Computed values

HI on tetragonal MoSi2(112) with Si termination was studied in rev-vdW-DF2 (remark: some starts fell apart, so it may be short-lived), where its length of the I–H bond in the adsorbed state equals 1.65 angstrom.